First-principles data

MgCd4Zn3S8 [Pm], neutral Cd vacancy (site 4 of 4), 32-atom cell / r²SCAN+D3(BJ)-ATM (remark: doubtful: the moment doesn't fit the electron count, so bands are partly filled on this k-mesh) / total spin moment m$_{s}$ of the cell: 1.858 μ_B / maximum site-projected spin moment: 0.324 μ_B
MgSnAt4, neutral At vacancy (next to 1 Mg and 2 Sn) in a sheet, 36-atom cell / rMS-RPBEl / total spin moment m$_{s}$ of the cell: 1 μ_B / maximum site-projected spin moment: 0.197 μ_B
AlSb, aluminum-site nickel, sublattice concentration 1/27 / DSH (remark: doubtful: the k-mesh, or the interpolation on it, may be too coarse) / total spin moment m$_{s}$ of the cell: 3 μ_B / maximum site-projected spin moment: 1.705 μ_B
antifluorite Li$_{2}$O, lithium-site cadmium, doped with 6.25% cadmium / revTPSS (remark: doubtful: the moment doesn't fit the electron count, so bands are partly filled on this k-mesh) / total spin moment m$_{s}$ of the cell: 0.530 μ_B / maximum site-projected spin moment: 0.081 μ_B
stannite-type Cu$_{2}$CdSiTe$_{4}$, cadmium-site tantalum, doped with 20% tantalum / PBEsol (remark: doubtful) / total spin moment m$_{s}$ of the cell: 0.498 μ_B / maximum site-projected spin moment: 0.188 μ_B
LiFeTi2O6 [R3], Na substituting for Li, 1 in 4 / r2SCAN (remark: not the ground state) / total spin moment m$_{s}$ of the cell: 20 μ_B / maximum site-projected spin moment: 4.022 μ_B
Mg$_{2}$SiO$_{4}$ [#164], magnesium-site platinum (site 2 of 2), doped with 6.25% platinum / MS-B86bl / total spin moment m$_{s}$ of the cell: 1.998 μ_B / maximum site-projected spin moment: 1.292 μ_B
RbNa5As2 [Immm], neutral As vacancy, 32-atom cell / Hartree-Fock (remark: doubtful) / total spin moment m$_{s}$ of the cell: 1 μ_B
In$_{2}$Si$_{2}$O$_{7}$ [#12], oxygen-site carbon (site 3 of 3), sublattice concentration 1/28 / LDA / total spin moment m$_{s}$ of the cell: 2 μ_B / maximum site-projected spin moment: 1.450 μ_B
Ti$_{2}$OF$_{5}$ [#44], oxygen-site sulfur, sublattice concentration 1/4 / HSE06 / total spin moment m$_{s}$ of the cell: 4 μ_B / maximum site-projected spin moment: 0.492 μ_B
KNa2PO3S [Cm], Sb substituting for S, 1 in 4 / r2SCAN / total spin moment m$_{s}$ of the cell: 1 μ_B / maximum site-projected spin moment: 0.294 μ_B
Ga$_{3}$Al$_{5}$P$_{8}$ [#38], neutral missing phosphorus atom (site 6 of 6), 32 atoms/cell / r2SCAN (remark: doubtful) / total spin moment m$_{s}$ of the cell: 1 μ_B
MgYGaS4 [Imma], neutral Mg-on-Ga antisite, 28-atom cell / LDA (VWN) (remark: doubtful) / total spin moment m$_{s}$ of the cell: 0.000 μ_B / maximum site-projected spin moment: 0.000 μ_B
MgCd$_{2}$Zn$_{2}$O$_{5}$ [#119], zinc-site copper, sublattice concentration 1/10 / PBEsol / total spin moment m$_{s}$ of the cell: 1.074 μ_B / maximum site-projected spin moment: 0.587 μ_B
PbCdSe$_{2}$ [#160], selenium-site antimony (3-fold site), sublattice concentration 1/14 / DD-RSH-CAM / total spin moment m$_{s}$ of the cell: 1 μ_B / maximum site-projected spin moment: 0.355 μ_B
ScZnRhO4 [Imma], Ru substituting for Rh, 1 in 4 / r²SCAN+rVV10 / total spin moment m$_{s}$ of the cell: 1 μ_B / maximum site-projected spin moment: 0.720 μ_B
6H-ZnS [#186], neutral missing zinc atom (site 2 of 3), 36 atoms/cell / r2SCAN (remark: doubtful: the moment doesn't fit the electron count, so bands are partly filled on this k-mesh) / total spin moment m$_{s}$ of the cell: 1.625 μ_B / maximum site-projected spin moment: 0.219 μ_B
Hg$_{2}$TeBr$_{3}$ [#14], neutral lithium at an interstitial site, 24 atoms/cell / PBEsol+D3(BJ) / total spin moment m$_{s}$ of the cell: 1 μ_B / maximum site-projected spin moment: 0.432 μ_B
Ba2SrSeO6 [Fm-3m], Br substituting for O, 1 in 24 / r2SCAN / total spin moment m$_{s}$ of the cell: 1 μ_B / maximum site-projected spin moment: 0.155 μ_B
MnB$_{2}$GeO$_{6}$ [#148], boron-site silicon, sublattice concentration 1/8 / MS-PBEl / total spin moment m$_{s}$ of the cell: 19 μ_B / maximum site-projected spin moment: 4.581 μ_B
W$_{3}$Se$_{2}$Te$_{4}$ [#187], selenium-site bromine, sublattice concentration 1/8 / MS-B86bl (remark: doubtful) / total spin moment m$_{s}$ of the cell: 0.121 μ_B / maximum site-projected spin moment: 0.036 μ_B
Mn$_{2}$PtGe [#123], germanium-site zinc, sublattice concentration 1/8 / PBEsol (remark: doubtful) / total spin moment m$_{s}$ of the cell: 40.95 μ_B
Mg$_{3}$V$_{2}$O$_{8}$ [#64], magnesium-site tellurium (site 2 of 2), sublattice concentration 1/6 / DD-RSH-CAM / total spin moment m$_{s}$ of the cell: 2 μ_B / maximum site-projected spin moment: 0.983 μ_B
ScInN$_{2}$ [#115], neutral missing scandium atom, 32 atoms/cell / r2SCAN / total spin moment m$_{s}$ of the cell: 3 μ_B / maximum site-projected spin moment: 0.593 μ_B